Simulation summary

1. film of orthorhombic SrCO3 (101) on cubic SrTe (100): r2SCAN+rVV10 work of separation 0.468 J/m2, shortest nearest-neighbor distance across the interface 2.49 Å, interface dipole potential step ΔV -1.09 eV
2. film of tetragonal Ba2HfS4 (001) on β-Mg2V2O7 (010): r2SCAN+rVV10 work of separation 0.747 J/m2, shortest nearest-neighbor distance across the interface 2.49 Å, interface dipole potential step ΔV -0.826 eV
3. Pmn21 Cu2ZnSiS4(110) on Fm-3m PbSe(100): r2SCAN+rVV10 work of separation 0.392 J/m2, shortest nearest-neighbor distance across the interface 2.47 Å, interface dipole potential step ΔV 0.829 eV
4. film of rhombohedral YOF (0001) on trigonal Pd3P2S8 (0001): r2SCAN+rVV10 work of separation 0.120 J/m2, shortest nearest-neighbor distance across the interface 3.07 Å, interface dipole potential step ΔV 0.0721 eV